Computed values

an O vacancy near the interface of orthorhombic HfO2(100) on amorphous SiO2, 5.7 Å into the amorphous SiO2 from interface 1, at a site bonded to 2 Si by TASK (remark: one site in one model; shallow levels aren't counted; includes a wider rearrangement of the stack) => stable charge with the Fermi level at the VBM of orthorhombic HfO2 2 e, stable charge with the Fermi level at the CBM of orthorhombic HfO2 -2 e